With DFT (r2SCAN), we obtain for orthorhombic Co2FeHf6N6 in Fmmm, No. 69 a volume of 11.5 Å3/atom.

Calculations on CdAlBiTe in Cm with HISS yield a volume of 33.0 Å3/atom.

Calculations on tetragonal Cu5Rh in P4/mmm, No. 123 with PET-OMat-S (machine-learned potential) yield a volume of 12.3 Å3/atom.

With DFT (PBEsol), we obtain for rhombohedral VB3 in R-3m, No. 166 a volume of 7.7 Å3/atom.

With rev-vdW-DF2, we obtain for rhombohedral ordered Sn1.5Si0.5S3 in R3, No. 146 a volume of 23.4 Å3/atom.

With PBEsol0+SOC, we obtain for monoclinic In2TlRbI2Cl2 in P2/m, No. 10 a volume of 38.7 Å3/atom.

Calculations on orthorhombic NiPdCo4 in Amm2, No. 38 with EAM (force field) yield a volume of 11.8 Å3/atom.

Calculations on Pt6Ni2Al in C2/m with DFT (r2SCAN) yield a volume of 14.2 Å3/atom.